First-principles data

## D03 YMg3 (space group Fm-3m)
DFT (r2SCAN) results
volume: 24.4 A^3/atom